formula; case; functional; remark; segregation energy from a substitutional site in bulk IrAl (negative if bound) (mean per antisite atom) [eV]
Al substituting for Ir at the asymmetric 52.2° grain boundary (3 -4 0)/(2 -11 10) (Σ75) in CsCl-type IrAl; lowest arrangement found, 2.98 antisite atoms per nm²; RPBE; "not checked against measurements; a lower structure may exist"; -2.23